Calculated properties

rhombohedral lanthanum oxyfluoride | DFT (PBE) | calculated electronic band gap: 4.3 eV
Mo3Co3SnGeSi2 (space group Pm) | PET-OMat-S (machine-learned potential) | Θ_D (elastic): 324.6 K